Simulation summary

Ti-O bond breaking by OH⁻(aq) in TiO2 modeled as a Ti(OH)3-OTi(OH)3 cluster (1 additional explicit water molecule(s), etchant 1 mol/L, hydrolysis pathway) was studied in PBE0-D3(BJ)/SMD//B3LYP-D4 (remark: this method missed its lab check; the change with temperature is unreliable; the metal has fewer neighbors than in many solids, so may react far more easily than its film; the metal may hold too few waters; with so few waters the barrier may be far off; ωB97M-V's barriers on metals are below measured ones; forms with a further bridge, which can be much lower, were left out), where its log10 of the Eyring rate per bond in s⁻¹ (80 °C, 1 mol/L of etchant) equals 8.0.